Computed values

Compound; Symmetry; System; Theory; Result
LaB5C; P4mm; -; DFT (PBE); "lattice constant a 4.166 Å; cell parameter along the c axis 3.952 Å"
SnSSe; P3m1; -; r2SCAN+D3(BJ); "lattice constant a 3.744 Å; cell parameter along the c axis 18.31 Å"
La2O3; P6/mmm; substitutional nitrogen on the oxygen site (N_O), 1 out of 18; DFT (PBE); "lattice constant a 6.392 Å; cell parameter along the c axis 3.298 Å; average distance from the dopant site to its 4 nearest neighbors 2.522 Å; volume change per atom 0.784 %"
Mo3VN4; P-3m1; substitutional fluorine on the nitrogen site (F_N) (next to 6 Mo), doped with 25% fluorine and biaxially strained by -1% in the (0001) plane; DFT (PBEsol); "lattice constant a 2.787 Å; average distance from the dopant site to its 6 nearest neighbors 2.497 Å"
NbTaO5; P21/m; substitutional phosphorus on the oxygen site (P_O) (next to 1 Nb and 1 Ta), 1 out of 20; DFT (PBE); "lattice constant a 3.944 Å; unit-cell edge length b 3.836 Å; cell parameter along the c axis 13.66 Å; average distance from the dopant site to its 2 nearest neighbors 2.370 Å; volume change per atom 3.797 %"
NiPt2CoFe4; Cm; -; DFT (PBEsol); "lattice constant a 8.093 Å; unit-cell edge length b 3.695 Å; cell parameter along the c axis 7.288 Å; angle β between the conventional lattice vectors a and c 116.7 deg"
ordered Cd0.5Zn0.5Te; P3m1; -; DFT (PBE); "lattice constant a 4.511 Å; cell parameter along the c axis 7.463 Å; calculated density 5.466 g cm⁻³; average distance from each atom to its closest neighbor 2.731 Å; minimum distance between any two atoms 2.683 Å"
H2MgO2; -; sheet; DFT (PBEsol); "lattice constant a 3.148 Å; height difference Δz between the highest and lowest atoms 3.987 Å; average bond length from Mg to its 6 closest atoms 2.088 Å"
RhRu2; C2/m; -; DFT (r2SCAN); "lattice constant a 9.769 Å; unit-cell edge length b 2.707 Å; cell parameter along the c axis 6.361 Å; calculated density 12.40 g cm⁻³; average distance from each atom to its closest neighbor 2.634 Å; angle β between the conventional lattice vectors a and c 103.8 deg"
CdK2SiSe4; I-4; substitutional indium on the cadmium site (In_Cd), 1 out of 4; DFT (PBE); "lattice constant a 7.544 Å; cell parameter along the c axis 8.953 Å; average distance from the dopant site to its 4 nearest neighbors 2.840 Å; volume change per atom 2.150 %"
ScCdRbN2; P-4m2; -; DFT (PBE); "lattice constant a 4.033 Å; cell parameter along the c axis 6.715 Å"
Sn2ZrS6; P-3m1; substitutional titanium on the zirconium site (Ti_Zr), 1 out of 4; PBE+D3(BJ); "lattice constant a 3.638 Å; cell parameter along the c axis 17.29 Å; average distance from the dopant site to its 6 nearest neighbors 2.463 Å; volume change per atom -1.261 %"